Simulation summary

At the r2SCAN+rVV10 level, HfNi2Si2 (space group I4/mmm, tetragonal) shows an electronic density of states near the Fermi level (within about 0.4 eV) of 0.535 states/eV per atom.
According to rev-vdW-DF2, Bi2Sb3GaTe9 (space group Cm, monoclinic) has an electronic density of states near the Fermi level (within about 0.4 eV) of 0.277 states/eV per atom.
At the HSE06 level, a Mg_Zn center in CaPtZnAl2 (space group I4mm, tetragonal) (1 in every 9 substituted) shows an electronic density of states near the Fermi level (within about 0.4 eV) of 0.421 states/eV per atom.
At the HSE06 level, a V_As^0 center (6-fold site) in ScRh6As4 (space group P-6m2, hexagonal) (33-atom supercell) (remark: doubtful: the average over energy may be far from the value at the Fermi level itself, and can even change the other way) shows an electronic density of states near the Fermi level (within about 0.4 eV) of 0.352 states/eV per atom.
At the r2SCAN level, a Ti_Mo^0 center (site 1 of 4) in TiNbMo6 (space group Amm2, orthorhombic) (32-atom supercell) shows an electronic density of states near the Fermi level (within about 0.4 eV) of 0.705 states/eV per atom.
At the HSE06 level, Ti substituting for Y in Y4SiSb2 (space group I-42d) (1 in 16) shows an electronic density of states near the Fermi level (within about 0.4 eV) of 0.475 states/eV per atom, a DOS spin polarization near EF of 21.84 %, a net magnetic moment of the simulation cell (spin only) of 8.544 μ_B and a max. atomic spin moment ms of 1.737 μ_B.
According to HSE06, CaCoCuGe2 (space group I-4m2, tetragonal) (remark: doubtful: the run may have ended in a false, metastable or unconverged electronic or spin state) has an electronic density of states near the Fermi level (within about 0.4 eV) of 0.295 states/eV per atom, a DOS spin polarization near EF of -5.76 % and a max. atomic spin moment ms of 1.837 μ_B.
At the HSE06 level, TiTaCr4 (space group F-43m) shows an electronic density of states near the Fermi level (within about 0.4 eV) of 0.402 states/eV per atom.
At the rSCAN level, a Pt_Au^0 center in Pt4PdAu (space group P4/mmm, tetragonal) (24-atom supercell) shows an electronic density of states near the Fermi level (within about 0.4 eV) of 1.332 states/eV per atom.
At the PBEsol level, an Ag_Cu^0 center in AgCuGa (space group P-6m2, hexagonal) (36-atom supercell) (remark: doubtful) shows an electronic density of states near the Fermi level (within about 0.4 eV) of 0.282 states/eV per atom.
According to r2SCAN, Re substituting for Ti in C15 TiCo2 (space group Fd-3m) (12.5% Re) has an electronic density of states near the Fermi level (within about 0.4 eV) of 1.006 states/eV per atom, a DOS spin polarization near EF of -46.16 %, a net magnetic moment of the simulation cell (spin only) of 17.94 μ_B and a max. atomic spin moment ms of 1.614 μ_B.
At the r2SCAN level, NiZnAs (space group F-43m, cubic) shows an electronic density of states near the Fermi level (within about 0.4 eV) of 0.425 states/eV per atom.
At the r2SCAN+SOC level, YRhPtSi2 (space group I-4m2) shows an electronic density of states near the Fermi level (within about 0.4 eV) of 0.489 states/eV per atom.
According to PBEsol, Mg2B (space group C2/m) has an electronic density of states near the Fermi level (within about 0.4 eV) of 0.311 states/eV per atom.
At the HSE12s level, an Ag_Pd center (4-fold site) in Sc2IrPd3Si4 (space group C222, orthorhombic) (1 in every 9 substituted) shows an electronic density of states near the Fermi level (within about 0.4 eV) of 0.340 states/eV per atom.
According to PBEsol, a P_S center (next to 6 Hf) in HfZrCS (space group P-6m2, hexagonal) (1 in every 8 substituted) has an electronic density of states near the Fermi level (within about 0.4 eV) of 0.192 states/eV per atom.